Calculated properties

1. SnPb3Se2Te2 in Fmm2: B3LYP enthalpy of mixing ΔH_mix from the Pmm2 end members Pb2SeTe and Sn2SeTe -2.280 meV atom⁻¹